Simulation summary

hexagonal SnAgAu2 [P-6m2, No. 187] / PBE+D3(BJ) / cell volume per atom: 21.7 Å^3/atom